Computed values

| crystal | system | theory | remark | ¹⁷O quadrupole coupling C_Q (eQV_zz/h) [MHz] |
|---|---|---|---|---|
| amorphous phase of InGaZnO4 (3 K/ps quench) | O atom (bonded to 1 In and 2 Ga; 2.63 Å from the defect) at an O vacancy holding two H (charge 0; as two H on metals; the missing O was bonded to 2 In and 1 Ga; nearest metals Ga at 1.9 Å, In at 2.0 Å, In at 2.5 Å, Zn at 3.1 Å and Ga at 3.4 Å) | LAK on r2SCAN geometries | such values missed their lab check; a learned potential made the glass | 5.07 |